Computed values

Within TPSS, CaIn2Te2S2 (C2) (remark: doubtful: it includes the strain energy of another functional's geometry) is found to have a mixing enthalpy with respect to I422 CaIn2Te4 and I422 CaIn2S4 of 39.51 meV/atom.

CaIn2Te3S (C2) was studied in GAM (remark: doubtful: it includes the strain energy of another functional's geometry), where its mixing enthalpy with respect to I422 CaIn2Te4 and I422 CaIn2S4 equals 31.50 meV/atom.